formula; symmetry; system; functional; remark; magnetization M [μB/atom]
L12 Fe3Ga; Pm-3m; biaxial ε_∥ = -1.5%, (001) plane; GGA-PBE; -; 1.7
stannite copper manganese tin selenide; I-42m; -; RPBE; -; 0.6
Li4Nb3Mn3Te2O16; Cm; -; GGA-PBE; not the ground state; 0.5
B2 NiMn; Pm-3m; +2% biaxial strain in the (001) plane, other dimensions held; GGA-PBE; -; 2.2